Computed values

L11 NiCu (R-3m) | CHGNet 0.3.0 (machine-learned potential) | volume per atom 11 Å3/atom
monoclinic PbMg2IBr5 (Pm) | TPSS | direction-averaged hole mass mh (harmonic mean) 1.809 m0